formula & symmetry & system & experiment & method & remark & ΔEf [eV atom⁻¹] \\
\hline
BeCu2SiSe4 & Amm2 & - & - & PET-MAD-S 1.6 (machine-learned potential) & - & -0.45 \\
CaIrPtSiGe & Pmm2 & 1 + 1 superlattice & - & rMS-RPBEl & doubtful: it includes the strain energy of another functional's geometry & -0.83 \\
HfLi2AgAuHg & Pc & 2 + 2 superlattice & - & HSE06 & - & -0.17 \\
YGaSiGe & P4/mmm & 1 + 1 superlattice & - & TM & doubtful: it includes the strain energy of another functional's geometry & -0.50 \\
CsRhS2 & R-3m & - & - & r2SCAN & - & -0.89 \\
epsilon1-Cu3Ge & Pmmn & - & - & r2SCAN & - & 0.01 \\
Cd2In2BiSbSe2 & Pm & 2 + 2 superlattice & - & PBEsol & - & -0.25 \\
D022 TiAl3 & I4/mmm & - & formation enthalpy -142.3 kJ/mol (γ) & MS0 & - & -0.40 \\
Cs2NiRhS4 & P2/c & 2 + 2 superlattice & - & PET-OMat-S (machine-learned potential) & - & -0.56 \\
TiNbMoRu4Ag & P4/mmm & 1 + 1 superlattice & - & PET-MAD-S 1.6 (machine-learned potential) & - & -0.15 \\
LuTaN2 & P6_3/mmc & - & - & PBEsol & - & -1.71 \\
Co2TeSeS2 & Pm & 1 + 1 superlattice & - & PBEsol & - & -0.37 \\
hexagonal Y2O3 & P-3m1 & - & Y2O3 (Ia-3): formation enthalpy -1906.7 kJ/mol & PBEsol & - & -3.65 \\
BaTaO3 & Pm-3m & - & - & rSCAN & doubtful: it includes the strain energy of another functional's geometry & -3.18 \\
Au3InSb2 & I4/mmm & - & - & r2SCAN & - & -0.11 \\
hexagonal Gd2O3 & - & - & Gd2O3 (phase not stated): formation enthalpy -1816 kJ/mol, or -3.7635 eV/atom (from heat of combustion of Gd metal, per Gd atom) & SevenNet-l3i5 (machine-learned potential) & - & -3.44 \\